Relaxed structures from a DFT study of C on B's site in BN (F-43m)

They can include metastable forms, forms that only their symmetry keeps from distorting, and reference structures, such as a clean host or a free molecule. Many lattices were held, and may come from another functional. Learned potentials proposed many of the starting structures, and made any amorphous part.

A supercell with the defect (47 B, 1 C and 48 N atoms, charge +1), relaxed in r2SCAN:
96
Lattice="7.2196 -3.6098 3.6098 7.2196 -1.8049 -5.4147 0 9.0245 -1.8049" pbc="T T T"
C 7.218 7.219 -7.218
N 6.35 6.349 -6.35
B 7.219 1.809 -5.415
B 9.027 3.605 -5.411
B 7.24 5.41 -5.409
B 10.836 5.407 -5.406
B 5.407 7.242 -5.407
N 8.091 -0.936 -4.543
N 6.316 0.903 -4.51
N 9.918 0.892 -4.515
N 8.122 2.707 -4.513
N 6.32 4.523 -4.523
N 9.93 4.509 -4.509
N 4.52 6.322 -4.521
B 9.031 -1.827 -3.603
B 7.197 0.007 -3.602
B 10.829 -0.002 -3.615
B 5.409 1.812 -3.609
B 9.019 1.804 -3.611
B 12.627 1.798 -3.632
B 7.22 3.613 -3.612
B 10.822 3.607 -3.607
B 5.415 5.419 -3.612
B 9.027 5.411 -3.605
B 3.609 7.225 -3.607
N 8.126 -2.709 -2.707
N 11.743 -2.718 -2.704
N 6.316 -0.901 -2.706
N 9.923 -0.905 -2.717
N 13.54 -0.903 -2.708
N 4.511 0.904 -2.706
N 8.12 0.895 -2.715
N 11.739 0.911 -2.712
N 6.316 2.71 -2.71
N 9.924 2.707 -2.707
N 4.512 4.517 -2.711
N 8.122 4.513 -2.707
N 2.704 6.326 -2.705
N 6.32 6.318 -2.707
B 12.628 -3.605 -1.78
B 7.22 -1.804 -1.8
B 10.831 -1.807 -1.804
B 5.41 0.004 -1.799
B 9.022 0 -1.806
B 12.635 0.003 -1.809
B 3.611 1.81 -1.809
B 7.212 1.806 -1.805
B 10.827 1.808 -1.808
B 1.808 3.614 -1.81
B 5.409 3.609 -1.811
B 9.019 3.612 -1.804
B 3.611 5.414 -1.803
B 7.219 5.415 -1.809
B 1.812 7.213 -1.783
N 11.73 -4.512 -0.897
N 9.929 -2.707 -0.902
N 4.514 -0.903 -0.898
N 8.124 -0.902 -0.904
N 11.732 -0.899 -0.907
N 2.708 0.903 -0.903
N 6.317 0.901 -0.901
N 9.927 0.906 -0.907
N 0.905 2.707 -0.904
N 4.511 2.706 -0.904
N 8.12 2.715 -0.895
N 2.709 4.512 -0.903
N 6.316 4.51 -0.903
N 9.918 4.514 -0.892
N 0.906 6.317 -0.901
N 4.524 6.313 -0.892
B 10.822 -3.603 0.007
B 5.418 -1.807 0.003
B 9.027 -1.799 -0.004
B 3.614 -0.002 0.002
B 7.222 -0.001 0.001
B 10.827 0.005 -0.004
B 1.808 1.809 -0.021
B 5.41 1.799 -0.003
B 9.022 1.807 0
B 3.603 3.603 -0.007
B 7.197 3.603 -0.006
B 5.408 5.391 -0.004
N 8.125 -2.706 0.903
N 2.712 -0.907 0.907
N 6.321 -0.913 0.913
N 9.929 -0.9 0.9
N 4.514 0.898 0.903
N 8.124 0.903 0.902
N 6.316 2.706 0.9
N 4.51 4.507 0.901
N 8.091 4.543 0.935
B 9.028 -3.589 1.801
B 7.24 -1.8 1.8
B 5.418 -0.003 1.808
B 7.22 1.8 1.804
N 6.35 -2.742 2.742

A supercell with the defect (47 B, 1 C and 48 N atoms, charge +1), relaxed in HSE06:
96
Lattice="7.2196 -3.6098 3.6098 7.2196 -1.8049 -5.4147 0 9.0245 -1.8049" pbc="T T T"
C 7.218 7.219 -7.218
N 6.352 6.352 -6.352
B 7.219 1.809 -5.415
B 9.027 3.605 -5.411
B 7.24 5.411 -5.41
B 10.836 5.407 -5.407
B 5.408 7.241 -5.408
N 8.088 -0.938 -4.546
N 6.316 0.903 -4.51
N 9.918 0.892 -4.514
N 8.122 2.707 -4.513
N 6.319 4.523 -4.523
N 9.93 4.509 -4.51
N 4.52 6.321 -4.521
B 9.03 -1.826 -3.604
B 7.197 0.006 -3.603
B 10.829 -0.002 -3.615
B 5.409 1.811 -3.609
B 9.019 1.804 -3.611
B 12.628 1.799 -3.631
B 7.22 3.613 -3.612
B 10.822 3.608 -3.607
B 5.416 5.419 -3.612
B 9.027 5.412 -3.605
B 3.61 7.225 -3.608
N 8.126 -2.709 -2.707
N 11.743 -2.718 -2.704
N 6.316 -0.901 -2.706
N 9.923 -0.905 -2.717
N 13.539 -0.903 -2.708
N 4.511 0.904 -2.706
N 8.12 0.895 -2.715
N 11.739 0.911 -2.712
N 6.316 2.71 -2.71
N 9.924 2.707 -2.707
N 4.512 4.517 -2.711
N 8.122 4.513 -2.707
N 2.703 6.327 -2.706
N 6.32 6.318 -2.707
B 12.628 -3.606 -1.781
B 7.22 -1.804 -1.8
B 10.831 -1.807 -1.804
B 5.41 0.004 -1.799
B 9.023 0 -1.806
B 12.635 0.003 -1.809
B 3.611 1.809 -1.809
B 7.213 1.806 -1.805
B 10.828 1.808 -1.808
B 1.808 3.614 -1.81
B 5.409 3.609 -1.811
B 9.02 3.611 -1.804
B 3.611 5.414 -1.803
B 7.219 5.415 -1.809
B 1.811 7.214 -1.784
N 11.729 -4.512 -0.897
N 9.928 -2.707 -0.902
N 4.514 -0.904 -0.899
N 8.123 -0.902 -0.903
N 11.732 -0.899 -0.907
N 2.708 0.903 -0.903
N 6.317 0.9 -0.901
N 9.927 0.906 -0.906
N 0.905 2.707 -0.904
N 4.511 2.706 -0.904
N 8.12 2.715 -0.895
N 2.709 4.512 -0.903
N 6.316 4.51 -0.903
N 9.918 4.514 -0.892
N 0.906 6.317 -0.901
N 4.524 6.314 -0.892
B 10.822 -3.603 0.007
B 5.418 -1.807 0.003
B 9.027 -1.8 -0.004
B 3.614 -0.002 0.002
B 7.222 -0.002 0.002
B 10.828 0.004 -0.004
B 1.808 1.808 -0.02
B 5.411 1.8 -0.003
B 9.023 1.806 0
B 3.603 3.603 -0.006
B 7.197 3.604 -0.006
B 5.409 5.391 -0.004
N 8.125 -2.706 0.903
N 2.712 -0.907 0.907
N 6.321 -0.913 0.913
N 9.929 -0.9 0.9
N 4.515 0.898 0.903
N 8.123 0.903 0.902
N 6.316 2.706 0.9
N 4.51 4.507 0.901
N 8.089 4.545 0.937
B 9.027 -3.589 1.802
B 7.24 -1.801 1.801
B 5.418 -0.003 1.808
B 7.22 1.8 1.804
N 6.352 -2.744 2.744

A supercell with the defect (47 B, 1 C and 48 N atoms, charge +1), relaxed in PBEsol:
96
Lattice="7.2196 -3.6098 3.6098 7.2196 -1.8049 -5.4147 0 9.0245 -1.8049" pbc="T T T"
C 7.218 7.219 -7.218
N 6.351 6.35 -6.351
B 7.219 1.809 -5.415
B 9.027 3.605 -5.411
B 7.239 5.411 -5.41
B 10.835 5.407 -5.407
B 5.408 7.241 -5.408
N 8.09 -0.936 -4.544
N 6.316 0.903 -4.51
N 9.918 0.892 -4.514
N 8.122 2.707 -4.513
N 6.319 4.523 -4.523
N 9.93 4.51 -4.51
N 4.52 6.321 -4.521
B 9.03 -1.825 -3.604
B 7.198 0.006 -3.603
B 10.83 -0.002 -3.614
B 5.409 1.811 -3.609
B 9.02 1.804 -3.611
B 12.628 1.799 -3.63
B 7.22 3.613 -3.612
B 10.822 3.608 -3.607
B 5.415 5.419 -3.612
B 9.027 5.412 -3.605
B 3.61 7.225 -3.608
N 8.126 -2.709 -2.707
N 11.743 -2.718 -2.704
N 6.316 -0.901 -2.706
N 9.923 -0.904 -2.717
N 13.539 -0.903 -2.708
N 4.512 0.904 -2.706
N 8.121 0.895 -2.715
N 11.739 0.911 -2.711
N 2.709 2.71 -2.71
N 6.316 2.71 -2.71
N 9.924 2.707 -2.707
N 4.512 4.517 -2.711
N 8.122 4.513 -2.707
N 2.704 6.326 -2.706
N 6.32 6.318 -2.707
B 12.628 -3.606 -1.782
B 7.22 -1.804 -1.8
B 10.83 -1.807 -1.804
B 5.41 0.004 -1.8
B 9.023 0 -1.806
B 12.635 0.003 -1.809
B 3.611 1.809 -1.809
B 7.213 1.805 -1.805
B 10.827 1.808 -1.808
B 1.808 3.614 -1.81
B 5.409 3.609 -1.811
B 9.02 3.611 -1.804
B 3.611 5.414 -1.803
B 7.219 5.415 -1.809
B 1.811 7.214 -1.785
N 11.729 -4.512 -0.897
N 9.928 -2.707 -0.902
N 4.515 -0.904 -0.899
N 8.124 -0.902 -0.903
N 11.732 -0.899 -0.907
N 2.708 0.903 -0.903
N 6.318 0.9 -0.901
N 9.927 0.906 -0.906
N 0.905 2.707 -0.904
N 4.512 2.706 -0.904
N 8.121 2.714 -0.895
N 2.709 4.512 -0.903
N 6.316 4.51 -0.903
N 9.918 4.514 -0.892
N 0.906 6.316 -0.901
N 4.524 6.314 -0.892
B 10.822 -3.603 0.007
B 5.418 -1.807 0.003
B 9.027 -1.8 -0.004
B 3.614 -0.002 0.002
B 7.222 -0.002 0.002
B 10.827 0.004 -0.004
B 1.808 1.808 -0.02
B 5.411 1.8 -0.003
B 9.023 1.806 0
B 3.603 3.604 -0.006
B 7.198 3.603 -0.006
B 5.409 5.392 -0.004
N 8.125 -2.706 0.903
N 2.712 -0.907 0.906
N 6.321 -0.913 0.913
N 4.515 0.899 0.903
N 8.124 0.903 0.902
N 6.316 2.706 0.901
N 4.51 4.507 0.902
N 8.09 4.544 0.936
B 9.027 -3.59 1.802
B 7.239 -1.801 1.801
B 5.418 -0.002 1.808
B 7.22 1.8 1.804
N 6.351 -2.743 2.743

A supercell with the defect (47 B, 1 C and 48 N atoms, charge +1), relaxed in RPBE:
96
Lattice="7.2196 -3.6098 3.6098 7.2196 -1.8049 -5.4147 0 9.0245 -1.8049" pbc="T T T"
C 7.218 7.219 -7.218
N 6.349 6.349 -6.349
B 7.219 1.809 -5.415
B 9.027 3.605 -5.411
B 7.239 5.41 -5.41
B 10.835 5.407 -5.407
B 5.407 7.241 -5.408
N 8.091 -0.935 -4.543
N 6.316 0.903 -4.51
N 9.918 0.892 -4.514
N 8.122 2.707 -4.513
N 6.319 4.523 -4.523
N 9.93 4.51 -4.51
N 4.52 6.321 -4.521
B 9.031 -1.825 -3.604
B 7.198 0.007 -3.603
B 10.83 -0.002 -3.614
B 5.409 1.811 -3.609
B 9.02 1.804 -3.611
B 12.627 1.798 -3.63
B 7.22 3.613 -3.612
B 10.822 3.608 -3.607
B 5.415 5.419 -3.612
B 9.027 5.412 -3.605
B 3.61 7.224 -3.608
N 8.126 -2.709 -2.707
N 11.743 -2.718 -2.704
N 6.316 -0.901 -2.706
N 9.923 -0.904 -2.716
N 13.539 -0.903 -2.708
N 4.511 0.904 -2.706
N 8.121 0.895 -2.715
N 11.739 0.911 -2.711
N 2.709 2.71 -2.71
N 6.316 2.71 -2.71
N 9.924 2.707 -2.707
N 4.512 4.517 -2.711
N 8.122 4.513 -2.707
N 2.704 6.326 -2.706
N 6.32 6.318 -2.707
B 12.628 -3.605 -1.782
B 7.22 -1.804 -1.8
B 10.83 -1.807 -1.804
B 5.41 0.004 -1.8
B 9.023 0 -1.806
B 12.635 0.003 -1.809
B 3.611 1.809 -1.809
B 7.213 1.806 -1.805
B 10.827 1.808 -1.808
B 1.808 3.614 -1.81
B 5.409 3.609 -1.811
B 9.02 3.611 -1.804
B 3.611 5.414 -1.803
B 7.219 5.415 -1.809
B 1.811 7.214 -1.784
N 11.729 -4.512 -0.897
N 9.928 -2.707 -0.902
N 4.515 -0.904 -0.899
N 8.123 -0.902 -0.903
N 11.732 -0.899 -0.907
N 2.708 0.903 -0.903
N 6.318 0.9 -0.901
N 9.927 0.906 -0.906
N 0.905 2.707 -0.904
N 4.512 2.706 -0.904
N 8.121 2.714 -0.896
N 2.709 4.512 -0.903
N 6.316 4.51 -0.903
N 9.918 4.514 -0.892
N 0.906 6.316 -0.901
N 4.523 6.314 -0.892
B 10.822 -3.603 0.007
B 5.418 -1.807 0.003
B 9.027 -1.8 -0.004
B 3.614 -0.002 0.002
B 7.222 -0.001 0.002
B 10.828 0.004 -0.004
B 1.808 1.809 -0.02
B 5.411 1.8 -0.003
B 9.023 1.806 0
B 3.603 3.604 -0.006
B 7.198 3.603 -0.006
B 5.408 5.392 -0.004
N 8.125 -2.706 0.902
N 2.712 -0.907 0.906
N 6.321 -0.912 0.912
N 4.515 0.899 0.904
N 8.124 0.903 0.902
N 6.316 2.706 0.901
N 4.51 4.507 0.902
N 8.092 4.542 0.934
B 9.028 -3.59 1.801
B 7.239 -1.8 1.801
B 5.418 -0.002 1.808
B 7.22 1.8 1.804
N 6.349 -2.741 2.741
